Relaxed structures from a DFT study of W substituting for Ru at the coincidence interface of RuAl(110) with N-terminated TiN(111)

They can include metastable forms and reference structures, such as a clean host or a free molecule. Learned potentials proposed many of the starting structures, and made any amorphous part.

A periodic cell (Al78N84Ru77Ti63W), relaxed in r2SCAN with the first 68 atoms held:
303
Lattice="-2.9827 8.4365 0 -17.8964 -4.2182 0 0.0428 -0.6317 20.9972" pbc="T T T"
Ti -6.276 -0.769 17.341
Ti -1.321 0.802 17.264
Ti -15.205 1.019 17.34
Ti -4.257 1.421 17.283
Ti -18.213 1.636 17.342
Ti -11.225 5.445 17.327
Ti -3.301 6.458 17.33
Ti -16.229 -4.036 17.393
Ti -11.24 -2.417 17.398
Ti -17.233 -1.185 17.447
Ti -9.238 -0.168 17.371
Ti -12.188 0.432 17.402
Ti -7.21 2.055 17.411
Ti -16.2 3.789 17.416
Ti -5.223 4.242 17.444
Ti -8.235 4.855 17.353
Ti -6.272 7.06 17.384
Ti -14.247 -1.791 17.511
Ti -10.185 2.658 17.452
Ti -13.209 3.204 17.458
Ti -2.273 3.633 17.485
N -17.883 -4.485 18.329
N -19.894 1.172 18.316
N -3.921 3.05 18.325
N -17.866 3.3 18.32
N -6.909 3.782 18.322
N -18.877 -1.853 18.401
N -2.942 0.342 18.428
N -14.887 2.618 18.404
N -9.933 4.431 18.433
N -4.916 5.973 18.383
N -15.898 -2.361 18.492
N -10.828 -0.698 18.526
N -16.986 0.495 18.493
N -5.899 0.877 18.505
N -8.864 1.602 18.53
N -11.845 2.06 18.506
N -12.892 4.904 18.521
N -12.853 -2.908 18.565
N -7.933 -1.406 18.616
N -13.88 -0.031 18.613
N -7.905 6.545 18.618
Ru -12.301 -0.96 19.931
Ru -15.267 -0.964 19.99
Ru -9.402 -0.799 20.03
Ru -6.415 -0.804 19.986
Al -1.974 1.276 20.005
Ru -18.279 -0.886 20.083
Ru -3.489 -0.833 20.1
Al -13.861 1.266 20.127
Ru -9.4 3.31 20.069
Ru -12.399 3.364 20.076
Al -10.833 5.459 20.068
Al -16.813 -3.007 20.161
Al -10.811 -3.02 20.215
Al -19.839 1.221 20.199
Al -16.813 1.253 20.227
Al -10.934 1.277 20.153
Al -7.927 1.266 20.227
Al -4.974 1.277 20.187
Ru -18.278 3.332 20.22
Ru -3.528 3.348 20.229
Ru -15.349 3.351 20.187
Ru -6.46 3.392 20.171
Al -7.901 5.463 20.235
Al -4.966 5.511 20.235
Ru -3.383 7.598 20.181
Al -13.825 -3.034 20.267
Ru -18.414 -2.35 1.162
Ru -15.413 -2.352 1.214
Ru -12.381 -2.327 1.22
Al -13.908 -0.254 1.243
Al -16.875 -0.247 1.243
Ru -15.364 1.839 1.174
Ru -12.41 1.838 1.152
Ru -9.443 1.839 1.202
Ru -18.372 1.871 1.203
Ru -6.458 1.871 1.218
Ru -3.456 1.9 1.179
Al -13.865 3.976 1.239
Al -10.909 3.971 1.192
Ru -12.381 6.117 1.179
Ru -9.457 6.104 1.151
Ru -6.478 6.1 1.246
Ru -3.481 6.087 1.208
Al -10.927 -0.24 1.261
Al -7.909 -0.234 1.273
Al -4.963 -0.223 1.268
Al -2.027 -0.234 1.257
Al -19.905 3.977 1.302
Al -16.868 3.98 1.31
Al -7.975 3.978 1.273
Al -4.989 3.992 1.344
Al -1.935 3.991 1.263
Al -16.924 -2.339 3.314
Al -13.892 -2.343 3.337
Al -10.902 -2.349 3.331
Ru -18.385 -0.23 3.346
Ru -15.404 -0.232 3.33
Ru -12.41 -0.241 3.334
Ru -9.415 -0.24 3.349
Ru -6.439 -0.228 3.348
Al -19.883 1.885 3.328
Al -16.877 1.88 3.325
Al -13.904 1.871 3.314
Al -10.918 1.861 3.313
Al -7.934 1.873 3.341
Al -4.945 1.885 3.335
Al -1.99 1.882 3.325
Ru -15.385 3.983 3.327
Ru -12.381 3.976 3.286
Ru -9.44 3.98 3.326
Al -10.902 6.094 3.314
Al -7.965 6.093 3.331
Al -4.962 6.095 3.344
Ru -3.476 -0.225 3.354
Ru -18.389 3.993 3.356
Ru -6.464 3.983 3.374
Ru -3.458 3.986 3.368
Ru -3.493 8.213 3.356
Al -13.859 3.98 5.345
Ru -9.402 -2.35 5.415
Ru -18.411 -2.329 5.444
Ru -15.414 -2.329 5.405
Al -13.907 -0.238 5.436
Al -10.904 -0.234 5.438
Ru -18.4 1.891 5.427
Ru -12.402 1.872 5.401
Ru -9.41 1.885 5.427
Al -16.887 3.997 5.437
Ru -9.432 6.092 5.447
Ru -6.456 6.103 5.442
Ru -12.39 -2.381 5.478
Al -16.907 -0.215 5.461
Al -7.907 -0.226 5.461
Al -4.965 -0.229 5.472
Al -2.003 -0.221 5.463
Ru -15.401 1.917 5.472
Ru -6.427 1.887 5.465
Ru -3.484 1.89 5.474
Al -19.878 4.003 5.462
Al -10.936 3.979 5.452
Al -7.946 3.991 5.457
Al -4.95 4.001 5.473
Al -1.988 4 5.481
Ru -3.473 6.11 5.457
Al -13.994 -2.259 7.442
Al -13.806 1.721 7.441
Al -10.909 1.875 7.447
Al -16.907 -2.322 7.463
Al -10.751 -2.2 7.481
Al -17.015 1.841 7.491
Al -19.875 1.911 7.549
Al -7.888 1.906 7.524
Al -2.034 1.882 7.548
Al -10.913 6.091 7.522
Al -7.973 6.094 7.524
Al -4.95 6.111 7.538
Ru -12.377 -0.29 7.596
Ru -3.498 -0.257 7.613
Ru -18.43 -0.211 7.625
Ru -15.429 -0.169 7.599
Ru -9.369 -0.192 7.559
Ru -6.415 -0.237 7.645
Ru -0.512 -0.231 7.57
Al -4.962 1.895 7.593
Ru -18.314 4.008 7.578
Ru -12.615 3.973 7.606
Ru -9.445 3.992 7.576
Ru -6.434 4.03 7.593
Ru -3.478 4.031 7.645
W -15.229 4.008 7.826
Ru -12.443 -2.531 9.423
Ru -15.365 2.108 9.441
Al -19.924 4.069 9.526
Ru -18.396 -2.302 9.595
Ru -15.496 -2.283 9.573
Al -10.858 -0.304 9.586
Al -16.916 -0.155 9.599
Al -13.89 -0.243 9.582
Al -7.92 -0.236 9.574
Al -2.04 -0.172 9.575
Ru -9.375 1.829 9.624
Ru -12.295 1.857 9.562
Al -10.865 3.931 9.596
Al -7.913 3.958 9.57
Ru -9.358 -2.388 9.69
Al -5.006 -0.234 9.728
Ru -6.431 1.922 9.727
Ru -3.445 1.863 9.72
Al -4.911 3.958 9.654
Al -1.999 3.982 9.671
Ru -18.47 1.99 9.787
Al -17.082 4.089 9.801
Ru -9.424 6.019 9.81
Ru -6.439 6.034 9.764
Ru -3.541 6.209 9.874
Al -13.676 3.88 10.047
N -7.947 -1.334 11.175
N -1.946 5.231 11.192
N -7.915 6.609 11.19
N -2.978 8.083 11.248
N -2.952 0.301 11.271
N -3.993 3.149 11.293
N -6.98 3.602 11.27
N -9.947 4.333 11.294
N -5.015 5.886 11.268
N -12.843 -2.984 11.411
N -18.852 -1.658 11.401
N -10.928 -0.749 11.435
N -16.82 0.437 11.394
N -5.915 0.774 11.358
N -14.857 2.795 11.359
N -17.845 3.31 11.371
N -12.88 4.894 11.429
N -15.861 -2.348 11.492
N -13.849 -0.163 11.457
N -8.931 1.426 11.472
N -11.94 2.181 11.483
Ti -10.629 0.979 12.339
Ti -2.631 1.994 12.344
Ti -5.657 2.545 12.344
Ti -19.5 2.753 12.306
Ti -17.532 -2.82 12.375
Ti -9.577 -1.842 12.427
Ti -12.543 -1.272 12.441
Ti -15.517 -0.663 12.426
Ti -13.561 1.562 12.369
Ti -16.49 2.131 12.354
Ti -8.629 3.154 12.383
Ti -3.658 4.763 12.403
Ti -6.605 5.372 12.424
Ti -4.604 7.614 12.39
Ti -14.527 -3.421 12.456
Ti -4.62 -0.242 12.469
Ti -18.522 -0.063 12.488
Ti -7.611 0.354 12.452
Ti -11.572 3.79 12.544
Ti -9.565 5.976 12.457
Ti -14.561 4.404 12.584
N -1.315 0.831 13.643
N -18.193 1.641 13.648
N -5.281 4.226 13.64
N -3.29 6.445 13.613
N -6.276 7.033 13.64
N -16.217 -4.027 13.681
N -11.23 -2.376 13.748
N -14.205 -1.809 13.74
N -17.195 -1.199 13.704
N -6.279 -0.794 13.686
N -9.25 -0.183 13.721
N -12.223 0.424 13.735
N -15.201 1.031 13.702
N -4.289 1.439 13.658
N -7.261 2.023 13.682
N -10.236 2.627 13.72
N -2.303 3.648 13.658
N -16.201 3.825 13.732
N -8.251 4.836 13.652
N -11.226 5.473 13.704
N -13.212 3.224 13.756
Ti -17.86 -4.549 14.819
Ti -2.973 0.256 14.843
Ti -15.887 -2.311 14.937
Ti -18.889 -1.725 14.879
Ti -7.902 -1.324 14.915
Ti -10.871 -0.723 14.925
Ti -13.878 -0.141 14.934
Ti -16.864 0.483 14.902
Ti -5.95 0.878 14.89
Ti -19.866 1.105 14.87
Ti -8.915 1.499 14.93
Ti -11.903 2.098 14.944
Ti -14.864 2.702 14.94
Ti -3.942 3.105 14.859
Ti -17.846 3.28 14.876
Ti -6.927 3.707 14.869
Ti -9.893 4.331 14.915
Ti -4.981 5.927 14.868
Ti -7.939 6.531 14.889
Ti -12.892 -2.908 14.989
Ti -12.875 4.937 14.961
N -1.643 -0.855 16.048
N -14.535 -3.438 16.131
N -17.536 -2.855 16.065
N -4.616 -0.259 16.104
N -18.537 -0.066 16.103
N -7.592 0.371 16.147
N -13.545 1.542 16.149
N -2.633 1.974 16.056
N -16.54 2.156 16.111
N -5.609 2.578 16.083
N -19.53 2.788 16.055
N -8.581 3.185 16.118
N -11.556 3.764 16.145
N -3.622 4.775 16.06
N -6.595 5.395 16.081
N -9.565 6.002 16.115
N -9.569 -1.826 16.156
N -12.556 -1.248 16.192
N -15.545 -0.68 16.172
N -10.565 0.975 16.16
N -14.529 4.361 16.162

A periodic cell (Al78N84Ru77Ti63W), relaxed in r2SCAN with the first 68 atoms held:
303
Lattice="-2.9827 8.4365 0 -17.8964 -4.2182 0 0.0428 -0.6317 20.9972" pbc="T T T"
Ti -6.276 -0.769 17.341
Ti -1.321 0.802 17.264
Ti -15.205 1.019 17.34
Ti -4.257 1.421 17.283
Ti -18.213 1.636 17.342
Ti -11.225 5.445 17.327
Ti -3.301 6.458 17.33
Ti -16.229 -4.036 17.393
Ti -11.24 -2.417 17.398
Ti -17.233 -1.185 17.447
Ti -9.238 -0.168 17.371
Ti -12.188 0.432 17.402
Ti -7.21 2.055 17.411
Ti -16.2 3.789 17.416
Ti -5.223 4.242 17.444
Ti -8.235 4.855 17.353
Ti -6.272 7.06 17.384
Ti -14.247 -1.791 17.511
Ti -10.185 2.658 17.452
Ti -13.209 3.204 17.458
Ti -2.273 3.633 17.485
N -17.883 -4.485 18.329
N -19.894 1.172 18.316
N -3.921 3.05 18.325
N -17.866 3.3 18.32
N -6.909 3.782 18.322
N -18.877 -1.853 18.401
N -2.942 0.342 18.428
N -14.887 2.618 18.404
N -9.933 4.431 18.433
N -4.916 5.973 18.383
N -15.898 -2.361 18.492
N -10.828 -0.698 18.526
N -16.986 0.495 18.493
N -5.899 0.877 18.505
N -8.864 1.602 18.53
N -11.845 2.06 18.506
N -12.892 4.904 18.521
N -12.853 -2.908 18.565
N -7.933 -1.406 18.616
N -13.88 -0.031 18.613
N -7.905 6.545 18.618
Ru -12.301 -0.96 19.931
Ru -15.267 -0.964 19.99
Ru -9.402 -0.799 20.03
Ru -6.415 -0.804 19.986
Al -1.974 1.276 20.005
Ru -18.279 -0.886 20.083
Ru -3.489 -0.833 20.1
Al -13.861 1.266 20.127
Ru -9.4 3.31 20.069
Ru -12.399 3.364 20.076
Al -10.833 5.459 20.068
Al -16.813 -3.007 20.161
Al -10.811 -3.02 20.215
Al -19.839 1.221 20.199
Al -16.813 1.253 20.227
Al -10.934 1.277 20.153
Al -7.927 1.266 20.227
Al -4.974 1.277 20.187
Ru -18.278 3.332 20.22
Ru -3.528 3.348 20.229
Ru -15.349 3.351 20.187
Ru -6.46 3.392 20.171
Al -7.901 5.463 20.235
Al -4.966 5.511 20.235
Ru -3.383 7.598 20.181
Al -13.825 -3.034 20.267
Ru -18.413 -2.356 1.164
Ru -15.412 -2.357 1.217
Ru -12.383 -2.333 1.226
Al -16.875 -0.252 1.243
Al -13.91 -0.257 1.242
Ru -15.365 1.837 1.18
Ru -12.413 1.837 1.157
Ru -9.449 1.836 1.208
Ru -18.372 1.867 1.205
Ru -6.459 1.866 1.219
Ru -3.458 1.896 1.179
Al -13.864 3.975 1.245
Al -10.92 3.968 1.207
Ru -12.385 6.116 1.184
Ru -9.462 6.098 1.155
Ru -6.48 6.095 1.247
Ru -3.479 6.084 1.209
Al -10.931 -0.242 1.262
Al -7.912 -0.237 1.279
Al -4.967 -0.229 1.271
Al -2.03 -0.238 1.259
Al -19.901 3.972 1.305
Al -16.865 3.975 1.316
Al -7.979 3.973 1.277
Al -4.992 3.988 1.346
Al -1.934 3.986 1.263
Al -16.917 -2.351 3.321
Al -13.9 -2.353 3.336
Al -10.902 -2.353 3.328
Ru -18.381 -0.239 3.348
Ru -15.403 -0.244 3.335
Ru -12.416 -0.243 3.34
Al -19.873 1.876 3.338
Al -16.885 1.871 3.323
Al -13.902 1.864 3.319
Al -10.934 1.862 3.327
Al -7.938 1.866 3.34
Al -4.948 1.875 3.338
Al -1.991 1.873 3.324
Ru -15.379 3.975 3.348
Ru -12.405 3.97 3.32
Ru -9.452 3.972 3.334
Al -10.916 6.086 3.327
Al -7.972 6.082 3.333
Al -4.961 6.085 3.338
Ru -9.427 -0.244 3.356
Ru -6.445 -0.239 3.356
Ru -3.48 -0.234 3.356
Ru -18.382 3.983 3.366
Ru -6.469 3.974 3.376
Ru -3.456 3.978 3.364
Ru -3.49 8.203 3.353
Ru -15.402 -2.351 5.425
Ru -12.399 -2.353 5.437
Ru -9.437 -2.356 5.434
Ru -18.403 -2.343 5.44
Ru -15.407 1.871 5.442
Ru -12.429 1.873 5.428
Ru -9.418 1.87 5.429
Ru -6.452 6.092 5.432
Al -16.9 -0.239 5.465
Al -13.912 -0.242 5.451
Al -10.925 -0.236 5.453
Al -7.918 -0.241 5.472
Al -4.973 -0.238 5.485
Al -2.003 -0.233 5.462
Ru -18.38 1.877 5.456
Ru -6.439 1.864 5.469
Ru -3.478 1.876 5.473
Al -19.883 3.985 5.455
Al -16.868 3.984 5.47
Al -13.902 3.974 5.467
Al -10.936 3.972 5.464
Al -7.958 3.98 5.462
Al -4.947 3.982 5.463
Al -1.984 3.987 5.474
Ru -9.44 6.089 5.456
Ru -3.47 6.094 5.452
Al -16.917 -2.343 7.476
Al -13.884 -2.342 7.488
Al -10.886 -2.35 7.54
Al -13.956 1.863 7.528
Al -10.905 1.864 7.458
Al -7.908 1.865 7.529
Al -2.012 1.877 7.54
Al -10.967 6.066 7.495
Al -7.93 6.066 7.493
Al -4.956 6.086 7.535
Ru -3.497 -0.263 7.615
Ru -0.519 -0.255 7.567
Ru -18.413 -0.202 7.609
Ru -15.414 -0.236 7.584
Ru -12.415 -0.236 7.577
Ru -9.41 -0.247 7.556
Al -19.875 1.891 7.553
Al -16.909 1.886 7.55
Al -4.96 1.874 7.583
Ru -18.372 3.989 7.577
Ru -15.377 3.985 7.628
Ru -12.441 3.956 7.612
Ru -9.434 4.006 7.629
Ru -6.431 3.99 7.569
Ru -3.469 4.016 7.632
Ru -6.425 -0.305 7.724
Al -10.893 -0.271 9.545
Al -19.915 4.035 9.528
Ru -12.465 -2.377 9.614
Ru -18.388 -2.346 9.605
Ru -15.461 -2.335 9.573
Al -16.924 -0.252 9.566
Al -13.912 -0.233 9.59
Al -7.98 -0.178 9.592
Al -2.039 -0.191 9.579
Ru -9.394 1.835 9.631
Ru -12.341 1.854 9.576
Al -10.929 3.894 9.617
Al -7.874 3.889 9.556
Al -16.925 4.008 9.637
Al -4.904 3.953 9.638
Ru -9.36 -2.362 9.741
Ru -15.461 1.883 9.709
Ru -6.413 1.905 9.72
Ru -3.419 1.881 9.705
Al -1.972 3.972 9.654
Ru -6.487 5.994 9.747
Al -4.915 -0.147 9.767
Ru -18.472 1.967 9.797
Al -13.875 3.944 9.788
W -9.434 6.049 9.831
Ru -3.554 6.184 9.868
N -7.895 -1.367 11.135
N -7.98 6.656 11.109
N -0.015 -0.324 11.228
N -1.959 5.242 11.183
N -2.99 0.301 11.256
N -16.751 0.49 11.307
N -3.996 3.147 11.291
N -17.839 3.348 11.305
N -6.974 3.606 11.282
N -9.952 4.384 11.258
N -5.028 5.894 11.274
N -18.851 -1.633 11.393
N -10.915 -0.788 11.384
N -5.915 0.791 11.387
N -14.858 2.837 11.396
N -12.892 4.861 11.364
N -12.866 -2.975 11.465
N -15.871 -2.317 11.477
N -13.84 -0.185 11.475
N -8.924 1.406 11.472
N -11.917 2.157 11.475
Ti -10.616 0.954 12.343
Ti -13.566 1.571 12.311
Ti -2.633 2.005 12.336
Ti -16.505 2.172 12.349
Ti -19.491 2.78 12.288
Ti -14.521 -3.414 12.402
Ti -17.537 -2.803 12.377
Ti -9.572 -1.861 12.425
Ti -5.646 2.548 12.36
Ti -8.629 3.149 12.373
Ti -3.646 4.78 12.386
Ti -6.571 5.351 12.444
Ti -4.608 7.616 12.393
Ti -12.538 -1.259 12.456
Ti -15.522 -0.65 12.451
Ti -4.619 -0.235 12.495
Ti -18.53 -0.034 12.457
Ti -7.594 0.365 12.466
Ti -11.579 3.777 12.528
Ti -14.514 4.395 12.536
Ti -9.584 5.966 12.514
N -1.317 0.841 13.634
N -18.192 1.663 13.629
N -2.295 3.659 13.645
N -5.28 4.237 13.638
N -3.287 6.457 13.605
N -6.278 7.036 13.638
N -16.222 -4.016 13.669
N -11.211 -2.38 13.744
N -14.204 -1.807 13.741
N -17.196 -1.178 13.69
N -6.278 -0.79 13.701
N -9.249 -0.191 13.713
N -12.217 0.423 13.734
N -15.199 1.044 13.697
N -4.287 1.445 13.661
N -7.264 2.026 13.681
N -10.232 2.625 13.707
N -13.211 3.225 13.744
N -16.202 3.836 13.735
N -8.249 4.834 13.659
N -11.231 5.46 13.712
Ti -17.866 -4.541 14.815
Ti -2.97 0.264 14.842
Ti -15.88 -2.306 14.931
Ti -18.877 -1.711 14.867
Ti -7.905 -1.32 14.915
Ti -10.861 -0.722 14.927
Ti -13.869 -0.134 14.935
Ti -16.868 0.493 14.897
Ti -5.949 0.878 14.896
Ti -19.863 1.119 14.858
Ti -8.921 1.496 14.927
Ti -11.899 2.094 14.934
Ti -14.858 2.698 14.927
Ti -3.942 3.114 14.856
Ti -17.856 3.293 14.863
Ti -6.938 3.709 14.87
Ti -9.89 4.327 14.911
Ti -4.981 5.935 14.867
Ti -7.935 6.532 14.895
Ti -12.888 -2.905 14.977
Ti -12.867 4.944 14.952
N -1.641 -0.85 16.047
N -14.531 -3.434 16.126
N -17.535 -2.849 16.061
N -4.615 -0.257 16.106
N -18.537 -0.058 16.098
N -7.592 0.373 16.15
N -13.547 1.545 16.148
N -2.631 1.982 16.052
N -16.539 2.164 16.104
N -5.605 2.582 16.082
N -19.529 2.794 16.05
N -8.582 3.184 16.119
N -11.557 3.762 16.142
N -3.619 4.779 16.057
N -6.592 5.395 16.082
N -9.565 6 16.114
N -9.567 -1.83 16.157
N -12.554 -1.249 16.188
N -15.545 -0.675 16.165
N -10.565 0.975 16.16
N -14.526 4.362 16.156

A periodic cell (Al78N84Ru77Ti63W), relaxed in r2SCAN with the first 68 atoms held:
303
Lattice="-2.9827 8.4365 0 -17.8964 -4.2182 0 0.0428 -0.6317 20.9972" pbc="T T T"
Ti -6.276 -0.769 17.341
Ti -1.321 0.802 17.264
Ti -15.205 1.019 17.34
Ti -4.257 1.421 17.283
Ti -18.213 1.636 17.342
Ti -11.225 5.445 17.327
Ti -3.301 6.458 17.33
Ti -16.229 -4.036 17.393
Ti -11.24 -2.417 17.398
Ti -17.233 -1.185 17.447
Ti -9.238 -0.168 17.371
Ti -12.188 0.432 17.402
Ti -7.21 2.055 17.411
Ti -16.2 3.789 17.416
Ti -5.223 4.242 17.444
Ti -8.235 4.855 17.353
Ti -6.272 7.06 17.384
Ti -14.247 -1.791 17.511
Ti -10.185 2.658 17.452
Ti -13.209 3.204 17.458
Ti -2.273 3.633 17.485
N -17.883 -4.485 18.329
N -19.894 1.172 18.316
N -3.921 3.05 18.325
N -17.866 3.3 18.32
N -6.909 3.782 18.322
N -18.877 -1.853 18.401
N -2.942 0.342 18.428
N -14.887 2.618 18.404
N -9.933 4.431 18.433
N -4.916 5.973 18.383
N -15.898 -2.361 18.492
N -10.828 -0.698 18.526
N -16.986 0.495 18.493
N -5.899 0.877 18.505
N -8.864 1.602 18.53
N -11.845 2.06 18.506
N -12.892 4.904 18.521
N -12.853 -2.908 18.565
N -7.933 -1.406 18.616
N -13.88 -0.031 18.613
N -7.905 6.545 18.618
Ru -12.301 -0.96 19.931
Ru -15.267 -0.964 19.99
Ru -9.402 -0.799 20.03
Ru -6.415 -0.804 19.986
Al -1.974 1.276 20.005
Ru -18.279 -0.886 20.083
Ru -3.489 -0.833 20.1
Al -13.861 1.266 20.127
Ru -9.4 3.31 20.069
Ru -12.399 3.364 20.076
Al -10.833 5.459 20.068
Al -16.813 -3.007 20.161
Al -10.811 -3.02 20.215
Al -19.839 1.221 20.199
Al -16.813 1.253 20.227
Al -10.934 1.277 20.153
Al -7.927 1.266 20.227
Al -4.974 1.277 20.187
Ru -18.278 3.332 20.22
Ru -3.528 3.348 20.229
Ru -15.349 3.351 20.187
Ru -6.46 3.392 20.171
Al -7.901 5.463 20.235
Al -4.966 5.511 20.235
Ru -3.383 7.598 20.181
Al -13.825 -3.034 20.267
Ru -9.46 6.098 1.148
Ru -18.418 -2.355 1.16
Ru -15.414 -2.357 1.215
Ru -12.385 -2.334 1.222
Al -16.877 -0.252 1.246
Al -13.911 -0.257 1.248
Ru -15.367 1.835 1.18
Ru -12.415 1.836 1.157
Ru -9.452 1.835 1.209
Ru -18.374 1.868 1.204
Ru -6.463 1.865 1.218
Ru -3.46 1.895 1.178
Al -13.871 3.972 1.249
Al -10.923 3.966 1.206
Ru -12.389 6.112 1.181
Ru -6.482 6.095 1.245
Ru -3.482 6.084 1.21
Al -10.936 -0.244 1.267
Al -7.919 -0.238 1.276
Al -4.968 -0.229 1.268
Al -2.031 -0.239 1.258
Al -19.904 3.972 1.306
Al -16.864 3.974 1.32
Al -7.98 3.972 1.274
Al -4.994 3.987 1.344
Al -1.937 3.987 1.261
Al -13.901 -2.354 3.329
Al -10.916 -2.358 3.331
Al -16.935 -2.349 3.304
Ru -18.391 -0.24 3.344
Ru -15.408 -0.243 3.339
Ru -12.422 -0.249 3.347
Ru -6.448 -0.238 3.347
Al -19.879 1.875 3.337
Al -16.886 1.871 3.33
Al -13.902 1.861 3.327
Al -10.948 1.856 3.337
Al -7.942 1.863 3.342
Al -4.95 1.875 3.332
Al -1.998 1.871 3.321
Ru -12.407 3.966 3.317
Ru -9.453 3.965 3.329
Al -10.898 6.08 3.291
Al -7.976 6.08 3.331
Al -4.971 6.084 3.341
Ru -9.43 -0.248 3.36
Ru -3.485 -0.237 3.355
Ru -18.39 3.982 3.368
Ru -15.384 3.971 3.357
Ru -6.473 3.972 3.373
Ru -3.463 3.977 3.364
Ru -3.499 8.2 3.354
Ru -15.435 -2.352 5.391
Ru -9.377 -2.358 5.374
Ru -18.419 -2.346 5.435
Ru -9.43 1.858 5.427
Ru -9.448 6.079 5.448
Ru -6.47 6.085 5.439
Ru -12.424 -2.367 5.456
Al -16.919 -0.23 5.461
Al -13.917 -0.245 5.465
Al -10.947 -0.243 5.458
Al -7.908 -0.231 5.465
Al -4.978 -0.244 5.474
Al -2.016 -0.239 5.462
Ru -18.39 1.877 5.452
Ru -15.404 1.886 5.466
Ru -12.444 1.854 5.464
Ru -6.435 1.874 5.462
Ru -3.491 1.874 5.472
Al -10.943 3.949 5.466
Al -19.894 3.979 5.461
Al -16.881 3.978 5.477
Al -13.9 3.975 5.466
Al -7.962 3.971 5.457
Al -4.955 3.985 5.464
Al -1.995 3.986 5.471
Ru -3.484 6.091 5.451
Al -10.773 -2.323 7.322
Al -14.023 -2.321 7.419
Al -16.933 -2.341 7.462
Ru -9.406 -0.243 7.544
Al -19.89 1.888 7.545
Al -16.933 1.892 7.544
Al -10.913 1.857 7.469
Al -7.9 1.875 7.511
Al -2.034 1.868 7.542
Al -7.982 6.076 7.522
Al -4.965 6.09 7.534
Ru -6.438 -0.265 7.65
Ru -3.513 -0.272 7.612
Ru -0.532 -0.255 7.567
Ru -18.438 -0.21 7.604
Ru -15.443 -0.208 7.576
Al -13.957 1.862 7.568
Al -4.974 1.869 7.593
Ru -18.374 3.985 7.589
Ru -12.455 3.951 7.62
Ru -9.439 3.977 7.581
Ru -6.438 4.007 7.582
Ru -3.487 4.008 7.633
Al -10.939 6.062 7.559
Ru -12.433 -0.36 7.733
Ru -15.37 4.164 7.892
W -12.249 -2.421 9.539
Al -19.946 4.03 9.53
Ru -18.408 -2.343 9.594
Ru -15.491 -2.323 9.566
Al -16.961 -0.257 9.563
Al -7.95 -0.305 9.576
Al -14.025 -0.158 9.626
Al -2.06 -0.205 9.574
Al -10.779 -0.137 9.585
Ru -12.3 1.814 9.595
Ru -9.333 1.839 9.62
Al -10.883 3.923 9.604
Al -4.919 3.927 9.641
Al -7.898 3.957 9.558
Ru -9.677 -2.401 9.656
Al -5.02 -0.257 9.729
Ru -3.446 1.846 9.717
Ru -15.559 1.877 9.719
Ru -6.443 1.894 9.731
Al -2.007 3.946 9.658
Al -17.056 3.975 9.72
Ru -18.521 1.941 9.792
Ru -9.427 5.997 9.803
Ru -6.447 6.012 9.767
Al -13.757 3.714 9.922
Ru -3.561 6.17 9.865
N -7.907 -1.318 11.233
N -0.001 -0.337 11.248
N -1.966 5.235 11.184
N -7.907 6.622 11.196
N -12.858 -2.958 11.306
N -2.946 0.304 11.275
N -16.723 0.501 11.293
N -3.995 3.147 11.29
N -17.851 3.319 11.346
N -6.977 3.609 11.267
N -9.963 4.338 11.289
N -5.02 5.904 11.272
N -18.845 -1.638 11.395
N -10.912 -0.792 11.379
N -5.902 0.782 11.363
N -14.85 2.818 11.406
N -12.894 4.846 11.384
N -15.855 -2.326 11.478
N -13.818 -0.195 11.483
N -8.924 1.437 11.485
N -11.923 2.158 11.497
Ti -2.629 2.002 12.337
Ti -5.655 2.553 12.347
Ti -19.494 2.774 12.311
Ti -14.55 -3.419 12.446
Ti -17.531 -2.807 12.372
Ti -9.554 -1.855 12.43
Ti -15.516 -0.657 12.444
Ti -7.603 0.35 12.443
Ti -10.605 0.966 12.353
Ti -13.551 1.552 12.363
Ti -16.489 2.162 12.382
Ti -8.632 3.162 12.38
Ti -3.649 4.773 12.394
Ti -6.607 5.378 12.427
Ti -9.57 5.991 12.441
Ti -4.602 7.625 12.395
Ti -12.527 -1.249 12.487
Ti -4.618 -0.234 12.474
Ti -18.53 -0.035 12.452
Ti -11.572 3.789 12.525
Ti -14.509 4.372 12.565
N -1.31 0.844 13.639
N -18.189 1.654 13.64
N -2.289 3.66 13.646
N -5.277 4.232 13.639
N -3.289 6.452 13.613
N -6.272 7.038 13.645
N -16.213 -4.015 13.665
N -11.22 -2.386 13.74
N -14.196 -1.811 13.737
N -17.19 -1.179 13.684
N -6.27 -0.789 13.693
N -9.246 -0.187 13.714
N -12.214 0.42 13.733
N -15.197 1.035 13.704
N -4.281 1.447 13.659
N -7.255 2.029 13.684
N -10.231 2.627 13.718
N -16.199 3.841 13.725
N -8.248 4.84 13.652
N -11.222 5.467 13.698
N -13.21 3.227 13.752
Ti -17.855 -4.54 14.815
Ti -2.967 0.265 14.844
Ti -15.873 -2.307 14.929
Ti -18.874 -1.712 14.867
Ti -7.899 -1.322 14.915
Ti -10.862 -0.728 14.926
Ti -13.878 -0.143 14.936
Ti -16.865 0.489 14.898
Ti -5.942 0.886 14.895
Ti -19.862 1.114 14.864
Ti -8.907 1.499 14.928
Ti -11.9 2.097 14.935
Ti -14.865 2.703 14.936
Ti -3.938 3.111 14.857
Ti -17.846 3.29 14.869
Ti -6.923 3.713 14.873
Ti -9.889 4.332 14.911
Ti -4.976 5.93 14.868
Ti -7.932 6.53 14.893
Ti -12.883 -2.91 14.974
Ti -12.876 4.944 14.956
N -1.638 -0.85 16.045
N -14.531 -3.434 16.127
N -17.533 -2.849 16.061
N -4.613 -0.256 16.104
N -18.535 -0.06 16.099
N -7.589 0.373 16.147
N -13.545 1.544 16.149
N -2.627 1.98 16.052
N -16.539 2.159 16.11
N -5.602 2.582 16.082
N -19.526 2.793 16.052
N -8.579 3.185 16.117
N -11.555 3.761 16.141
N -3.617 4.78 16.057
N -6.59 5.397 16.082
N -9.563 6.001 16.113
N -9.564 -1.828 16.157
N -12.554 -1.25 16.189
N -15.545 -0.677 16.17
N -10.563 0.975 16.158
N -14.528 4.361 16.161
